Simulation summary

- interstitial C at an asymmetric Σ75 (3 -4 0)/(2 -11 10) GB in fcc Ir, 52.2°, MLFF-screened site, rank 113 out of 160 counting from the most stable, areal solute concentration 0.9 atoms/nm²: PBEsol + SOC + Landauer transport (remark: the same calculation in r2SCAN missed its lab check on pure metals' clean boundaries) excess specific resistance relative to the clean boundary 0.055 fΩ m², resistance-area product 0.667 fΩ m², ⟨R⟩ for electrons impinging from the (3 -4 0) grain 56.6 %, ⟨R⟩ for electrons impinging from the (2 -11 10) grain 56.1 %, specific Landauer conductance (per unit area) 0.8448 ×10¹⁵ S/m²
- Mg at the Σ3 (112)[1-10] symmetric tilt grain boundary in fcc Rh, substituting for Rh, 5.65 solute atoms per nm²: r2SCAN + Landauer transport (remark: this method missed its lab check on pure metals' clean boundaries; the solute changed the boundary's structure; may not be converged) excess specific resistance relative to the clean boundary 0.243 fΩ m², resistance-area product 0.610 fΩ m², 1 − T̄ (T̄ = mean electron transmission probability) 58.5 %, specific Landauer conductance (per unit area) 0.9594 ×10¹⁵ S/m²
- N at the Σ9 (111)/(-1-15)[1-10] asymmetric tilt grain boundary in fcc Cu, interstitial, 3.01 solute atoms per nm²: PBEsol + Landauer transport (remark: the same calculation in r2SCAN missed its lab check on pure metals' clean boundaries; a lower structure may exist; may not be converged) excess specific resistance relative to the clean boundary 0.237 fΩ m², resistance-area product 0.381 fΩ m², ⟨R⟩ for electrons impinging from the (111) grain 29.4 %, ⟨R⟩ for electrons impinging from the (-1-15) grain 30.5 %, specific Landauer conductance (per unit area) 0.7865 ×10¹⁵ S/m²
- Zn-decorated Σ5 (310)[001] symmetric tilt grain boundary in bcc Mo, substitutional at Mo site, 6.37 solute atoms/nm²: LAK + Landauer transport (remark: the same calculation in r2SCAN missed its lab check on pure metals' clean boundaries; the solute changed the boundary's structure; may not be converged) excess specific resistance relative to the clean boundary 0.649 fΩ m², resistance-area product 1.35 fΩ m², 1 − T̄ (T̄ = mean electron transmission probability) 61.6 %, specific Landauer conductance (per unit area) 0.4554 ×10¹⁵ S/m²
- hcp-Ru (21-31) twin boundary (solute: Mg), substitutional at Ru site, 3.21 solute atoms/nm²: LAK + Landauer transport (remark: the same calculation in r2SCAN missed its lab check on pure metals' clean boundaries; the solute changed the boundary's structure; may not be converged) excess specific resistance relative to the clean boundary 0.209 fΩ m², resistance-area product 0.988 fΩ m², 1 − T̄ (T̄ = mean electron transmission probability) 60.0 %, specific Landauer conductance (per unit area) 0.6075 ×10¹⁵ S/m²
- Mn on the Ti sublattice at the (101) twin in C54 TiSi2, 1.24 solute atoms per square nanometre, a-axis shortest, c-axis longest: LDA + Landauer transport (remark: the same calculation in r2SCAN missed its lab check on pure metals' clean boundaries; what a magnetic solute adds depends strongly on the functional; the functionals differ on the solute's moment; may not be converged; its magnetic state is unsure) excess specific resistance relative to the clean boundary 0.523 fΩ m², resistance-area product 1.50 fΩ m², 1 − T̄ (T̄ = mean electron transmission probability) 49.1 %, specific Landauer conductance (per unit area) 0.3270 ×10¹⁵ S/m²